Calculated properties

crystal & method & remark & thermochemical threshold at 0 K [eV] \\
\hline
electron-induced ion-pair dissociation of gaseous Co(SiH3)(CO)2 into CO⁺ and Co(SiH3)(CO)⁻ & PBE0-D3(BJ)//ωB97X-D3(BJ) & not checked against measurements; a ground state's spin is unsure & 13.53 \\